Ge2Zn2S3Te [Cm] was studied in DFT (PBEsol), where its formation energy from the elements equals -0.3 eV/atom.
Within PET-OMat-S (machine-learned potential), Ge2Si3C2 [R3m, rhombohedral] is found to have a formation energy from the elements of 0.4 eV/atom.
Y2AuZn [Fm-3m, cubic] was studied in rev-vdW-DF2, where its formation energy from the elements equals -0.6 eV/atom.
HfRuGe [P-6m2, hexagonal] was studied in DFT-LDA, where its formation energy from the elements equals -0.6 eV/atom.
Within r2SCAN meta-GGA, TiPbC2 [P3m1] (remark: doubtful: it includes the strain energy of another functional's geometry) is found to have a formation energy from the elements of 0.5 eV/atom.
Ti2FeCo9 [P4/mmm, tetragonal] was studied in PET-OMat-S (machine-learned potential), where its formation energy from the elements equals -0.2 eV/atom.
Within WC, K3SeO4F [I4/mcm, tetragonal] (remark: doubtful: it includes the strain energy of another functional's geometry) is found to have a formation energy from the elements of -1.6 eV/atom.
NbMo2Te6 [P-6m2, hexagonal] was studied in r2SCAN meta-GGA (remark: doubtful: it includes the strain energy of another functional's geometry), where its formation energy from the elements equals -0.4 eV/atom.
Within RPA@r²SCAN, MnCoN2 [I-42d] is found to have a formation energy from the elements of 0.0 eV/atom.
HgPb2Sn2Te5 [R3m] was studied in TM, where its formation energy from the elements equals -0.3 eV/atom.
Within r2SCAN meta-GGA, MgLa3O [Pm-3m, cubic] is found to have a formation energy from the elements of -1.3 eV/atom.
Ti3NbC3 [Cmcm] was studied in DFT (PBEsol), where its formation energy from the elements equals -0.8 eV/atom.
Within BLYP+D3(BJ), Zn3SSeTe [Imm2, orthorhombic] is found to have a formation energy from the elements of -0.6 eV/atom.
Within PET-MAD-S 1.6 (machine-learned potential), HfZrTiN3 [P2/m] is found to have a formation energy from the elements of -1.9 eV/atom.
In4AlSb5 [R-3m, rhombohedral] was studied in PET-MAD-S 1.6 (machine-learned potential), where its formation energy from the elements equals 0.0 eV/atom.
Nb5Cr2 [R-3m] was studied in PET-OMat-S (machine-learned potential), where its formation energy from the elements equals 0.1 eV/atom.